We ran ωB97M-V/SMD//B3LYP-D4 with no outer waters on aqueous [VO2(H2PO4)(H2O)3] (distorted octahedral, singlet, ligand bound by 1 phosphoryl O, protonated at phosphoryl O ×2; ligand, in any protonation state: phosphate) and found that its HOMO energy is -10.554 eV, its ε_LUMO (orbital may be diffuse) is -0.092 eV, its continuum-model energy of solvation is -188.6 kJ/mol and its total dipole moment is 11.71 D.
We ran ωB97M-V/SMD//B3LYP-D4 with no outer waters on aqueous-phase [Fe(C2H7NO)(H2O)4]2+ (octahedral, quintet, ligand bound by 1 alcohol OH and 1 amine N, protonated at coordinated alcohol O; ligand, in any protonation state: ethanolamine) and found that its HOMO energy is -8.815 eV, its ε_LUMO (orbital may be diffuse) is 0.426 eV, its continuum-model energy of solvation is -852.5 kJ/mol and its magnitude of the dipole moment with the center of mass as origin is 2.10 D.
We ran ωB97M-V/SMD//B3LYP-D4 with no outer waters on [Fe(C2H3O2)(H2O)5]+ in aqueous media (octahedral, quintet, ligand bound by 1 carboxyl O; ligand, in any protonation state: acetate) and found that its HOMO energy is -8.648 eV, its ε_LUMO (orbital may be diffuse) is 0.435 eV, its continuum-model energy of solvation is -385.2 kJ/mol and its magnitude of the dipole moment with the center of mass as origin is 16.20 D.
When [Ti(OH)3(H2O)3]+ in aqueous media (six-coordinate, distorted octahedral, singlet spin state) is calculated with ωB97M-V/SMD//B3LYP-D4 with no outer waters, the HOMO energy is -11.354 eV, the ε_LUMO (orbital may be diffuse) is 0.302 eV, the continuum-model energy of solvation is -396.4 kJ/mol and the magnitude of the dipole moment with the center of mass as origin is 14.36 D.
When [MoO2(C2H4NO2)(C2H5NO2)(OH)](aq) (distorted octahedral, singlet, ligand bound by 1 amine N and 2 carboxyl O, protonated at amine N; ligand, in any protonation state: glycinate) is calculated with ωB97M-V/SMD//B3LYP-D4 with no outer waters, the HOMO energy is -10.296 eV, the ε_LUMO (orbital may be diffuse) is 0.060 eV, the continuum-model energy of solvation is -308.0 kJ/mol and the total dipole moment is 28.54 D.
We ran ωB97M-V/SMD//B3LYP-D4 with no outer waters on the MoO2(O2)2²⁻ ion in water solution (roughly pentagonal pyramidal, singlet, ligand bound by 4 O; ligand, in any protonation state: peroxide) and found that its HOMO energy is -8.755 eV, its ε_LUMO (orbital may be diffuse) is 0.998 eV, its continuum-model energy of solvation is -884.3 kJ/mol and its magnitude of the dipole moment with the center of mass as origin is 0.65 D.
When [Ta(CH4N2O)(OH)5](aq) (octahedral, singlet, ligand bound by 1 carbonyl O; ligand, in any protonation state: urea) is calculated with ωB97M-V/SMD//B3LYP-D4 with no outer waters, the HOMO energy is -10.331 eV, the ε_LUMO (orbital may be diffuse) is 0.759 eV, the continuum-model energy of solvation is -151.9 kJ/mol and the total dipole moment is 13.64 D.
We ran ωB97M-V/SMD//B3LYP-D4 with no outer waters on aqueous [SbF(OH)2(H2O)] (seesaw, singlet) and found that its HOMO energy is -10.003 eV, its ε_LUMO (orbital may be diffuse) is 0.866 eV, its continuum-model energy of solvation is -137.4 kJ/mol and its total dipole moment is 11.76 D.
When [Cu(CH3S)(H2O)4]+ in aqueous media (square pyramidal, doublet, ligand bound by 1 thiol S; ligand, in any protonation state: methanethiolate) is calculated with ωB97M-V/SMD//B3LYP-D4 with no outer waters, the HOMO energy is -8.308 eV, the ε_LUMO (orbital may be diffuse) is -1.025 eV, the continuum-model energy of solvation is -332.7 kJ/mol and the magnitude of the dipole moment with the center of mass as origin is 11.65 D.
When the SbCl3(OH)2²⁻ ion in water solution (distorted square pyramid, spin multiplicity 1) is calculated with ωB97M-V/SMD//B3LYP-D4 with no outer waters, the HOMO energy is -8.367 eV, the ε_LUMO (orbital may be diffuse) is 0.846 eV, the continuum-model energy of solvation is -720.2 kJ/mol and the magnitude of the dipole moment with the center of mass as origin is 5.85 D.
When the aqueous species Cu(C3H2O4)2(H2O)³⁻ (T-shaped, singlet, ligand bound by 2 carboxyl O; ligand, in any protonation state: malonate) is calculated with ωB97M-V/SMD//B3LYP-D4 with no outer waters, the HOMO energy is -8.153 eV, the ε_LUMO (orbital may be diffuse) is 0.922 eV, the continuum-model energy of solvation is -1499.5 kJ/mol and the magnitude of the dipole moment with the center of mass as origin is 11.78 D.
When aqueous-phase [Sr(NH3)(H2O)8]2+ (tricapped trigonal prismatic, singlet) is calculated with ωB97M-V/SMD//B3LYP-D4 with no outer waters, the HOMO energy is -10.934 eV, the ε_LUMO (orbital may be diffuse) is 0.258 eV, the continuum-model energy of solvation is -794.2 kJ/mol and the magnitude of the dipole moment with the center of mass as origin is 3.07 D.
When aqueous [Hf(H3SiO4)(OH)4(H2O)]⁻ (octahedral, singlet, ligand bound by 1 O, protonated at O ×3; ligand, in any protonation state: silicate) is calculated with ωB97M-V/SMD//B3LYP-D4 with no outer waters, the HOMO energy is -10.316 eV, the ε_LUMO (orbital may be diffuse) is 0.633 eV, the continuum-model energy of solvation is -336.3 kJ/mol and the magnitude of the dipole moment with the center of mass as origin is 9.80 D.
We ran ωB97M-V/SMD//B3LYP-D4 with no outer waters on the SiO2F2²⁻ ion in water solution (tetrahedral geometry, singlet state) and found that its HOMO energy is -8.881 eV, its ε_LUMO (orbital may be diffuse) is 0.983 eV, its continuum-model energy of solvation is -978.4 kJ/mol and its magnitude of the dipole moment with the center of mass as origin is 5.22 D.
We ran ωB97M-V/SMD//B3LYP-D4 with no outer waters on aqueous-phase [SnF2(H2O)4]2+ (oct., spin mult. 1) and found that its HOMO energy is -13.548 eV, its ε_LUMO (orbital may be diffuse) is -0.611 eV, its continuum-model energy of solvation is -999.4 kJ/mol and its magnitude of the dipole moment with the center of mass as origin is 3.11 D.
We ran ωB97M-V/SMD//B3LYP-D4 with no outer waters on [WF5(H2O)](aq) (octahedral coordination, spin doublet) and found that its HOMO energy is -9.066 eV, its ε_LUMO (orbital may be diffuse) is -1.091 eV, its continuum-model energy of solvation is -96.3 kJ/mol and its total dipole moment is 9.78 D.
When aqueous [TeO2F2(OH)2]²⁻ (octahedral, singlet) is calculated with ωB97M-V/SMD//B3LYP-D4 with no outer waters, the HOMO energy is -10.038 eV, the ε_LUMO (orbital may be diffuse) is 0.218 eV, the continuum-model energy of solvation is -919.2 kJ/mol and the magnitude of the dipole moment with the center of mass as origin is 5.33 D.
When C6H8O7 dissolved in water (singlet, protonated at alcohol O and carboxyl O ×3; ligand, in any protonation state: citrate) is calculated with ωB97M-V/SMD//B3LYP-D4 with no outer waters, the HOMO energy is -10.718 eV, the ε_LUMO (orbital may be diffuse) is 0.805 eV, the continuum-model energy of solvation is -93.7 kJ/mol and the total dipole moment is 6.27 D.
We ran ωB97M-V/SMD//B3LYP-D4 with no outer waters on aqueous [Pt(NH3)2(H2O)2]²⁺ (square planar, singlet) and found that its HOMO energy is -9.982 eV, its ε_LUMO (orbital may be diffuse) is 0.560 eV, its continuum-model energy of solvation is -908.4 kJ/mol and its magnitude of the dipole moment with the center of mass as origin is 0.51 D.
When C2H8O7P2 dissolved in water (singlet, closed by a hydrogen bond from an acidic OH to another of its oxygens, protonated at alcohol O and phosphoryl O ×4; ligand, in any protonation state: 1-hydroxyethane-1,1-diphosphonate) is calculated with ωB97M-V/SMD//B3LYP-D4 with no outer waters, the HOMO energy is -10.230 eV, the ε_LUMO (orbital may be diffuse) is 0.710 eV, the continuum-model energy of solvation is -87.7 kJ/mol and the total dipole moment is 6.48 D.
When the SiO2(C2H3O2)(OH)²⁻ ion in water solution (tetrahedral, singlet, ligand bound by 1 carboxyl O; ligand, in any protonation state: acetate) is calculated with ωB97M-V/SMD//B3LYP-D4 with no outer waters, the HOMO energy is -8.860 eV, the ε_LUMO (orbital may be diffuse) is 0.959 eV, the continuum-model energy of solvation is -928.2 kJ/mol and the magnitude of the dipole moment with the center of mass as origin is 6.48 D.
When the AsO2(OH)²⁻ ion in water solution (TPY-3 geometry, singlet spin state) is calculated with ωB97M-V/SMD//B3LYP-D4 with no outer waters, the HOMO energy is -7.696 eV, the ε_LUMO (orbital may be diffuse) is 1.669 eV, the continuum-model energy of solvation is -1030.5 kJ/mol and the magnitude of the dipole moment with the center of mass as origin is 8.07 D.
When [Ru(NH2OH)(OH)(H2O)4]+ in aqueous media (octahedral, singlet, ligand bound by 1 amine N, protonated at O on N; ligand, in any protonation state: hydroxylamine) is calculated with ωB97M-V/SMD//B3LYP-D4 with no outer waters, the HOMO energy is -7.676 eV, the ε_LUMO (orbital may be diffuse) is 0.480 eV, the continuum-model energy of solvation is -344.6 kJ/mol and the magnitude of the dipole moment with the center of mass as origin is 8.61 D.
When aqueous [Fe(S2O3)(H2O)5]⁺ (octahedral, sextet, ligand bound by 1 S; ligand, in any protonation state: thiosulfate) is calculated with ωB97M-V/SMD//B3LYP-D4 with no outer waters, the HOMO energy is -9.613 eV, the ε_LUMO (orbital may be diffuse) is -2.274 eV, the continuum-model energy of solvation is -489.4 kJ/mol and the magnitude of the dipole moment with the center of mass as origin is 32.10 D.
We ran ωB97M-V/SMD//B3LYP-D4 with no outer waters on the NbOCl2(OH)3²⁻ ion in water solution (six-coordinate, distorted octahedral, singlet spin state) and found that its HOMO energy is -9.361 eV, its ε_LUMO (orbital may be diffuse) is 0.784 eV, its continuum-model energy of solvation is -777.6 kJ/mol and its magnitude of the dipole moment with the center of mass as origin is 2.52 D.
We ran ωB97M-V/SMD//B3LYP-D4 with no outer waters on aqueous-phase [In(C2H7O7P2)(H2O)4]2+ (octahedral, singlet, ligand bound by 2 phosphoryl O, protonated at alcohol O and phosphoryl O ×3; ligand, in any protonation state: 1-hydroxyethane-1,1-diphosphonate) and found that its HOMO energy is -10.580 eV, its ε_LUMO (orbital may be diffuse) is -0.041 eV, its continuum-model energy of solvation is -949.0 kJ/mol and its magnitude of the dipole moment with the center of mass as origin is 21.28 D.
We ran ωB97M-V/SMD//B3LYP-D4 with no outer waters on the MoOF4(OH)²⁻ ion in water solution (octahedral coordination, spin doublet) and found that its HOMO energy is -8.205 eV, its ε_LUMO (orbital may be diffuse) is 0.789 eV, its continuum-model energy of solvation is -867.5 kJ/mol and its magnitude of the dipole moment with the center of mass as origin is 3.52 D.
When [Ru(HO2)(OH)3(H2O)2](aq) (octahedral, triplet, ligand bound by 1 O, protonated at O; ligand, in any protonation state: peroxide) is calculated with ωB97M-V/SMD//B3LYP-D4 with no outer waters, the HOMO energy is -9.569 eV, the ε_LUMO (orbital may be diffuse) is -0.766 eV, the continuum-model energy of solvation is -163.9 kJ/mol and the total dipole moment is 8.62 D.
When C4H6O5 dissolved in water (singlet, protonated at alcohol O and carboxyl O ×2; ligand, in any protonation state: L-malate) is calculated with ωB97M-V/SMD//B3LYP-D4 with no outer waters, the HOMO energy is -10.602 eV, the ε_LUMO (orbital may be diffuse) is 0.840 eV, the continuum-model energy of solvation is -75.2 kJ/mol and the total dipole moment is 5.03 D.
We ran ωB97M-V/SMD//B3LYP-D4 with no outer waters on aqueous-phase C4H3O4⁻ (singlet, protonated at carboxyl O; ligand, in any protonation state: maleate) and found that its HOMO energy is -9.449 eV, its ε_LUMO (orbital may be diffuse) is 0.704 eV, its continuum-model energy of solvation is -312.0 kJ/mol and its magnitude of the dipole moment with the center of mass as origin is 12.01 D.
We ran ωB97M-V/SMD//B3LYP-D4 with no outer waters on aqueous [Si(C6H4NO2)(OH)3] (trigonal bipyramidal, singlet, ligand bound by 1 carboxyl O and 1 ring N; ligand, in any protonation state: picolinate) and found that its HOMO energy is -10.308 eV, its ε_LUMO (orbital may be diffuse) is -0.191 eV, its continuum-model energy of solvation is -76.8 kJ/mol and its total dipole moment is 8.25 D.
We ran ωB97M-V/SMD//B3LYP-D4 with no outer waters on aqueous [Ce(OH)(H2O)7]³⁺ (dodecahedral, singlet) and found that its HOMO energy is -12.129 eV, its ε_LUMO (orbital may be diffuse) is -2.389 eV, its continuum-model energy of solvation is -1898.4 kJ/mol and its magnitude of the dipole moment with the center of mass as origin is 11.08 D.